Computed values

We ran r²SCAN+rVV10 on hole self-trapping in Cd2Mg2TeSe3 (space group C2, monoclinic) (remark: no self-trapped carrier was found) and found that its EST is 0.00 eV.
We ran r²SCAN with HSE06 band edges on interstitial Ca in Ca2Ge7O16 (space group P-4b2) (in the growth that favours it most) (remark: further charges may be stable) and found that its charge-state +2 formation energy (EF at the VB maximum) is -6.01 eV.
We ran r2SCAN on the Al2MgSiN4 (110) surface (space group I-42m, tetragonal) (outermost layer N, subsurface 2 Al, from the bulk band edges) and found that its electron affinity χ is 2.69 eV.
We ran r²SCAN+rVV10 on a configurationally random alloy of La0.267In0.733Te (space group Fm-3m, cubic) and found that its heat of formation is -0.78 eV/atom.
When interstitial P (P_i) diffusion in La2O3 (space group P-3m1, trigonal) (hexagonal, 5+ charge state) is calculated with r2SCAN (remark: The lowest form's or the saddle's largest moves, in the smaller cell and then in HSE06, add up to over 0.8 Å, so HSE06's value is less sure), the energy barrier for migration within the (0 0 1) plane is 2.63 eV and the upper bound on the 3D migration barrier is 3.74 eV.
When the RhAg3F6 (100) surface (space group C2/m, monoclinic) (outermost layer F, subsurface Ag, from the bulk band edges) is calculated with HSE06, the E_vac − E_VBM is 7.40 eV.
When CdBr2 (space group R-3m, rhombohedral) is calculated with r²SCAN+rVV10, the E_exf is 12.3 meV/Å^2, the energy per atom required to isolate a layer from the bulk is 56 meV atom⁻¹, the monolayer IP is 7.59 eV, the monolayer EA is 3.61 eV and the layer height h from lowest to highest nucleus is 3.14 Å.
When the Ru3ScC (111) surface (space group Pm-3m, cubic) (outermost layer half a plane of C, subsurface ScRu3) is calculated with r2SCAN, the outward relaxation of surface C atoms relative to the slab center is -0.18 Å.
When the Cu3AsS4 (100) surface (space group Pmn2_1, orthorhombic) (outermost layer Cu2S2, subsurface CuAsS2, from the bulk band edges) is calculated with HSE06, the E_vac − E_VBM is 6.19 eV.
We ran r²SCAN+rVV10 on the Sn2BF7 (001) surface (space group Pnma, orthorhombic) (outermost layer Sn, subsurface F, from the bulk band edges) and found that its E_vac − E_VBM is 6.85 eV.
We ran HSE06 on the Sn3In4O12 (01-1) surface (space group P1, triclinic) (outermost layer 2 O, subsurface O, O and O, from the bulk band edges) and found that its E_vac − E_VBM is 8.05 eV.
We ran r²SCAN+rVV10 on the AgTlTe (101) surface (space group Pnma, orthorhombic) (outermost layer Tl, subsurface Tl and Te) and found that its surface energy γ is 0.42 J m-2.
When the NbO2 (101) surface (space group I4_1/a, tetragonal) (outermost layer 2 O, subsurface 2 O and Nb, from the bulk band edges) is calculated with r2SCAN, the electron affinity χ is 4.03 eV.
When the Ag4Mg3 (001) surface (space group I4/mmm, tetragonal) (outermost layer Ag, subsurface Mg) is calculated with r2SCAN, the surface energy γ is 1.13 J m-2.
When Zn on Li's site in LiZn(CO3)(OH) (space group Pmn21) is calculated with r²SCAN with HSE06 band edges, the ZPL energy for hole capture by the -1 charge state is 4.38 eV, the reorganization energy for hole capture by the q = -1 defect is 1.80 eV, the PL peak position for radiative hole capture by the -1 charge state is 2.58 eV and the PL FWHM (300 K, hole capture, initial charge -1) is 0.83 eV.
When Be on Ga's site next to a vacancy of As in zinc-blende GaAs (space group F-43m) is calculated with HSE06 (remark: the host may rearrange around Be_Ga–v_As(-2); shallow levels aren't counted), the minimum stable charge is -2 e.
We ran HSE06 on the In2Ag2TeSe3 (110) surface (space group C2, monoclinic) (outermost layer Se, subsurface In, from the bulk band edges) and found that its electron affinity χ is 5.01 eV.
We ran r²SCAN+rVV10 on the C7H9Cl4Hg2NO (010) surface (space group P-1, triclinic) (outermost layer H (out of CNH2), subsurface H, C (out of 3 C), half a plane of C, H, H, CH, half a plane of C, 2 C (out of 3 C), H, CNH (out of CNH2) and O) and found that its surface energy γ is 0.19 J m-2.
When the Rh2Nb (131) surface (space group Cmmm, orthorhombic) (outermost layer Nb, subsurface 4 Rh) is calculated with r2SCAN, the outward relaxation of surface Nb atoms relative to the slab center is -0.11 Å.
When a configurationally random alloy of CuBSe0.219S1.781 (space group I-42d, tetragonal) is calculated with HSE06, the separation between the VBM and the conduction-band edge close to wave vector (0.23, 0, 1) is 2.97 eV.
When the PtBa (10-11) surface (space group P6_3/mmc, hexagonal) (outermost layer half a plane of Pt, subsurface Ba) is calculated with r2SCAN, the outward relaxation of surface Pt atoms relative to the slab center is -0.49 Å.
When Li_i in hexagonal-diamond Ge (in the growth regime where the defect forms most readily) is calculated with r²SCAN with HSE06 band edges, the charge-state +1 formation energy (EF at the VB maximum) is 0.44 eV and the charge-state 0 formation energy (EF at the VB maximum) is 0.82 eV.
When Ga and Pd on each other's sites in SrPd5Ga2 (space group Immm) (charge: 0) is calculated with r2SCAN, the antisite pair formation energy (nearby sites) is 1.25 eV.
When a configurationally random alloy of Zn0.643Mg0.357V2O6 (space group C2/m, monoclinic) is calculated with r2SCAN, the mean Mg–O NN distance is 2.13 Å and the mean Zn–O NN distance is 2.13 Å.